## Sn3Si4C3 (space group R3m), +1% isotropic strain within the (0001) plane
PET-OMat-S (machine-learned potential) results
energy relative to the unstrained cell: 1.584 meV/atom
mean in-plane stress, positive in tension: 1.371 GPa

## TiNi5 (space group Cmmm), under uniaxial strain of -3% in the [001] direction
MACE-MPA-0 (machine-learned potential) results
energy relative to the unstrained cell: 4.572 meV/atom
uniaxial stress, positive in tension: -4.219 GPa

## Rb2NaP (space group P63/mmc), -0.75% isotropic strain within the (0001) plane
PET-OMAD-S (machine-learned potential) results
energy relative to the unstrained cell: 0.391 meV/atom
mean in-plane stress, positive in tension: -0.252 GPa

## Li2AlIrO4 (space group P2/m), (100) plane strained biaxially by +2%, remaining dimensions unchanged
DFT (PBEsol) results
energy relative to the unstrained cell: 9.190 meV/atom
mean in-plane stress, positive in tension: 7.966 GPa

## Cu4SnSiS6 (space group Cm), -3.6% biaxial strain in the (001) plane
DFT (r2SCAN) results
energy relative to the unstrained cell: 23.44 meV/atom
mean in-plane stress, positive in tension: -5.687 GPa

## Mg2Hg4Se5S (space group Cm), (100) plane strained biaxially by +1.5%, remaining dimensions unchanged
BEEF-vdW results
energy relative to the unstrained cell: 3.583 meV/atom
mean in-plane stress, positive in tension: 1.278 GPa

## Ca4SSe3 (space group Cmmm), -3.6% isotropic strain within the (001) plane
DFT (r2SCAN) results
energy relative to the unstrained cell: 25.21 meV/atom
mean in-plane stress, positive in tension: -4.675 GPa

## Cs2LiInF6 (space group P-3m1), sheared by +2.25% between the [11-20] and [0001] axes
r2SCAN+rVV10 results
energy relative to the unstrained cell: 0.224 meV/atom
shear stress: 0.179 GPa

## zincblende indium(III) nitride, under uniaxial strain of +1.2% in the [111] direction
GFN1-xTB (tight binding) results
energy relative to the unstrained cell: 0.583 meV/atom
uniaxial stress, positive in tension: 1.120 GPa

## Al3InS6 (space group Cm), (001) plane strained biaxially by +3%, remaining dimensions unchanged
SCAN+rVV10 results
energy relative to the unstrained cell: 11.12 meV/atom
mean in-plane stress, positive in tension: 2.395 GPa

## potassium niobium oxide (KNbO3) (space group P4mm), -4.5% strain along the [001] axis, no transverse cell relaxation
rSCAN results
energy relative to the unstrained cell: 18.01 meV/atom
uniaxial stress, positive in tension: -5.449 GPa

## Ga5AlP4Sb2 (space group Pmm2), -1.5% isotropic strain within the (001) plane
DFT (PBEsol) results
energy relative to the unstrained cell: 3.833 meV/atom
mean in-plane stress, positive in tension: -1.837 GPa

## Rb2PdS2 (space group Immm), under uniaxial strain of -0.5% in the [100] direction
r2SCAN+SOC results
energy relative to the unstrained cell: 0.192 meV/atom
uniaxial stress, positive in tension: -0.464 GPa

## Ga4AlAs3Sb2 (space group R3m), -1.2% isotropic strain within the (10-10) plane
DFT (r2SCAN) results
energy relative to the unstrained cell: 3.142 meV/atom
mean in-plane stress, positive in tension: -1.702 GPa

## In2AlP2As (space group P3m1), +0.5% isotropic strain within the (0001) plane
DFT (PBEsol) results
energy relative to the unstrained cell: 0.541 meV/atom
mean in-plane stress, positive in tension: 0.710 GPa

## Hf3ZrTi2Au3Cu3 (space group Cmm2), +2.4% strain along the [001] axis, no transverse cell relaxation
CHGNet 0.3.0 (machine-learned potential) results
energy relative to the unstrained cell: 4.939 meV/atom
uniaxial stress, positive in tension: 3.629 GPa

## Cu2InGaSe2Te2 (space group C2), +3% biaxial strain in the (001) plane, other dimensions held
DFT (PBEsol) results
energy relative to the unstrained cell: 17.94 meV/atom
mean in-plane stress, positive in tension: 3.528 GPa

## chalcopyrite copper aluminum telluride, (100) plane strained biaxially by +3%, remaining dimensions unchanged
r2SCAN+D3(BJ)-ATM results
energy relative to the unstrained cell: 18.17 meV/atom
mean in-plane stress, positive in tension: 3.356 GPa

## Cd3Zn3S2Se4 (space group P3m1), under uniaxial strain of +0.8% in the [1-100] direction
DFT (r2SCAN) results
energy relative to the unstrained cell: 0.283 meV/atom
uniaxial stress, positive in tension: 0.461 GPa

## CuSi2P3 (space group Imm2), -2% isotropic strain within the (100) plane
mBEEF results
energy relative to the unstrained cell: 10.08 meV/atom
mean in-plane stress, positive in tension: -4.722 GPa

## carborundum (SiC) (space group P-6m2), under uniaxial strain of -0.5% in the [11-20] direction
GFN1-xTB (tight binding) results
energy relative to the unstrained cell: 0.438 meV/atom
uniaxial stress, positive in tension: -1.727 GPa

## Ba2AgAuO4 (space group C2/m), +3.38% shear strain between [100] and [001]
PET-OMAD-S (machine-learned potential) results
energy relative to the unstrained cell: 2.201 meV/atom
shear stress: 1.203 GPa

## pseudowollastonite-type strontium metasilicate, +1.2% isotropic strain within the (001) plane
DFT (PBEsol) results
energy relative to the unstrained cell: 1.358 meV/atom
mean in-plane stress, positive in tension: 1.214 GPa

## Sc2InGaN4 (space group Amm2), -3.6% uniaxial strain along [100], other dimensions held
PET-OMat-S (machine-learned potential) results
energy relative to the unstrained cell: 13.53 meV/atom
uniaxial stress, positive in tension: -8.729 GPa

## Mg2CdZnSe4 (space group Cm), +1.6% isotropic strain within the (001) plane
DFT (r2SCAN) results
energy relative to the unstrained cell: 2.880 meV/atom
mean in-plane stress, positive in tension: 1.094 GPa

## CuPt-ordered Ga2PAs, -0.5% isotropic strain within the (0001) plane
MACE-MPA-0 (machine-learned potential) results
energy relative to the unstrained cell: 0.555 meV/atom
mean in-plane stress, positive in tension: -0.807 GPa

## alpha-trisilicon tetranitride, (11-20) plane strained biaxially by +4.5%, remaining dimensions unchanged
DFT (r2SCAN) results
energy relative to the unstrained cell: 71.67 meV/atom
mean in-plane stress, positive in tension: 22.43 GPa

## Ca3Al2As4 (space group C2/c), -1.2% isotropic strain within the (010) plane
DFT (r2SCAN) results
energy relative to the unstrained cell: 2.615 meV/atom
mean in-plane stress, positive in tension: -1.488 GPa

## Zr2Co2Ag (space group Immm), (001) plane strained biaxially by +1.5%, remaining dimensions unchanged
PET-OMat-S (machine-learned potential) results
energy relative to the unstrained cell: 6.914 meV/atom
mean in-plane stress, positive in tension: 4.291 GPa

## InAl2N3 (space group P3m1), +1.5% isotropic strain within the (10-10) plane
PET-OMat-S (machine-learned potential) results
energy relative to the unstrained cell: 5.542 meV/atom
mean in-plane stress, positive in tension: 4.758 GPa

## Si4C3Ge (space group P-43m), +1.5% isotropic strain within the (001) plane
PBEsol+D3(BJ) results
energy relative to the unstrained cell: 4.616 meV/atom
mean in-plane stress, positive in tension: 4.266 GPa

## CaMn2P2 (space group P-3m1), under uniaxial strain of -0.75% in the [0001] direction
SevenNet-l3i5 (machine-learned potential) results
energy relative to the unstrained cell: 0.304 meV/atom
uniaxial stress, positive in tension: -0.769 GPa